Formula & Method & Remark & E$_a$ relative to separately adsorbed reactants [eV] \\
\hline
reaction MoBr* + H* → Mo* + HBr* on Si-terminated hexagonal MoSi2(10-11) & rev-vdW-DF2 & this method missed its lab check; the saddle is mainly another motion than the bond's breaking & 2.44 \\